Calculated properties

Calculations on a (100)-oriented ordered Mg₀.₅Zn₀.₅O surface (Pna2₁) (MgZnO₂-terminated, with MgZnO₂ beneath) with r2SCAN meta-GGA yield a displacement of surface zinc atoms away from the middle of the slab of -0.36 Å, a displacement of surface oxygen atoms away from the middle of the slab of -0.06 Å and a displacement of surface magnesium atoms away from the middle of the slab of -0.17 Å.
With r2SCAN+rVV10 with HSE06 band edges, we obtain for Sm on Sn's site in SnS2 (R-3m) (site 6c at 0 0 0.44, in the growth that favours it most) (remark: further charges may be stable) an E_form (EF at midgap) of 1.95 eV.
With r2SCAN+rVV10 with HSE06 band edges, we obtain for As on S's site in AsSF (P21/m) (in the growth that favours it most) a formation energy E_f of the defect with charge +1 for a Fermi level at the top of the valence band of 0.93 eV, a formation energy E_f of the defect with charge 0 for a Fermi level at the top of the valence band of 1.14 eV and a formation energy E_f of the defect with charge -1 for a Fermi level at the top of the valence band of 3.27 eV.
With r2SCAN with HSE06 band edges, we obtain for a holmium-for-magnesium substitution (Ho_Mg) in Mg₂(SeO₃)F₂ (Pnma) (in the growth that favours it most) (remark: further charges may be stable) a formation energy E_f of the defect with charge +1 for a Fermi level at the top of the valence band of -1.82 eV, a formation energy E_f of the defect with charge 0 for a Fermi level at the top of the valence band of 2.71 eV and a formation energy E_f of the defect with charge -1 for a Fermi level at the top of the valence band of 7.05 eV.
With r2SCAN with HSE06 band edges, we obtain for Bi vacancy in Bi3Al5O12 (Ia-3d) (in the growth that favours it most) (remark: further charges may be stable) a formation energy E_f of the defect with charge -2 for a Fermi level at the top of the valence band of 5.52 eV and a formation energy E_f of the defect with charge -3 for a Fermi level at the top of the valence band of 6.45 eV.
With r2SCAN+U, we obtain for a (131) slab of magnesium chromite (MgCr₂O₄) (Cmcm) (terminated by a half-occupied layer of O, with a half-occupied layer of MgO, a half-occupied layer of Cr₂O, a half-occupied layer of MgO, a half-occupied layer of O and O beneath, from the bulk band edges) an ionization energy of 4.73 eV.
With r2SCAN meta-GGA, we obtain for TlAgO₂ (R3̄m) a closest Ag–O contact distance of 2.07 Å and a closest Tl–O contact distance of 2.28 Å.
Calculations on the hydrogen interstitial (Hᵢ) in ZnBeTe₂ (Pmn2₁) (in the growth that favours it most) with r2SCAN+rVV10 with HSE06 band edges yield an E_form (EF at midgap) of 1.80 eV.
Calculations on an antimony-for-tin substitution (Sb_Sn) in Ag₂MgSnS₄ (P4̄2m) (in the growth that favours it most) with r2SCAN with HSE06 band edges yield a formation energy E_f of the defect with charge +1 for a Fermi level at the top of the valence band of -0.08 eV, a formation energy E_f of the defect with charge 0 for a Fermi level at the top of the valence band of 0.84 eV and a formation energy E_f of the defect with charge -1 for a Fermi level at the top of the valence band of 2.17 eV.
With r2SCAN meta-GGA, we obtain for the (110) surface of monoclinic NaSbS2 (C2/c) (ending in Na over S) a specific surface energy of 0.23 J/m2.
Calculations on a (100)-oriented SrLaO surface (C2/m) (Sr-terminated, with Sr and Sr beneath) with r2SCAN+rVV10 yield a WF of 2.76 eV.
With r2SCAN meta-GGA, we obtain for the (100) surface of NbFe4Ru (F-43m) (ending in half a plane of Ru over 2 Fe) a site-projected magnetic moment of the outermost Ru atoms of 1.14 μB, a site-projected magnetic moment of the outermost Fe atoms of 3.05 μB and a site-projected magnetic moment of the outermost Nb atoms of 0.72 μB.
With r2SCAN meta-GGA, we obtain for a (101̄)-oriented Ca₂InRhO₆ surface (P2₁/c) (O-terminated, with O, O and Ca₂InRh beneath, from the bulk band edges) a CBM depth below vacuum of 5.30 eV.
With r2SCAN meta-GGA, we obtain for a dilute Sn solute in θ-TaN (P-6m2) (remark: it replaces Ta) an E_sol at the solubility limit of 3.96 eV and a change in volume on solute incorporation of 4.6 Å³ per solute atom.
With r2SCAN+rVV10 with HSE06 band edges, we obtain for P on S's site in Ba3TiS5 (I4/mcm) (site 16l at 0.15 0.65 0.35) a charge-state transition level (+2/+1) referenced to the VBM of 0.20 eV, a charge-state transition level (+2/+1) under the CBM of 2.00 eV, a charge-state transition level (+1/−1) referenced to the VBM of 0.94 eV and a charge-state transition level (+1/−1) under the CBM of 1.27 eV.
Calculations on a fluorine-for-selenium substitution (F_Se) in ordered CuGa₀.₅Al₀.₅SeS (C2) (in the growth that favours it most) with r2SCAN with HSE06 band edges (remark: further charges may be stable) yield a formation energy E_f of the defect with charge +1 for a Fermi level at the top of the valence band of 1.05 eV, a formation energy E_f of the defect with charge 0 for a Fermi level at the top of the valence band of 2.24 eV and a formation energy E_f of the defect with charge -1 for a Fermi level at the top of the valence band of 3.23 eV.